Compound, Symmetry, System, Theory, Result
K2MoO3S, P-1, "F substituting for S, 1 in 4", AM05, total spin magnetic moment of the cell 1 μB; maximum local spin moment 0.681 μB
MnFeAl, P4/nmm, -, MACE-MPA-0 (machine-learned potential), elastic stiffness c44 120.0 GPa; Voigt-Reuss-Hill Poisson ratio ν_VRH 0.216; isotropic aggregate VP 6.063 km/s; vt (polycrystal) 3.650 km/s; Debye characteristic temperature from elastic data 524.6 K
Au2GaInY4, C2/m, -, PBEsol, density of states within about 0.4 eV of the Fermi energy 0.809 states/eV per atom
CoGaMnTa, F-43m, "nickel at the cobalt position (Ni_Co), site fraction 1/8", PBEsol, density of states within about 0.4 eV of the Fermi energy 0.579 states/eV per atom
Ba3Zn2Sn2, C2/m, "Hg substituting for Zn, 1 in 8", SG4, density of states within about 0.4 eV of the Fermi energy 0.675 states/eV per atom
Ag3InZn3, P6_3/m, "(0001) slab, 9.3 Å thick", MACE-MPA-0 (machine-learned potential), specific surface energy 0.60 J/m2
RaCoTeO6, P312, "neutral Ra interstitial, 27-atom cell, from the pure elements", PBEsol, energy of formation -2.20 eV
NiAu, P4/nmm, "(110) surface, 8.0 Å film", PBEsol+DMFT, maximum dynamically screened moment of a d shell in the paramagnetic state 0.723 μB; max. d-shell μ_inst 1.036 μB; quasiparticle mass enhancement 4.778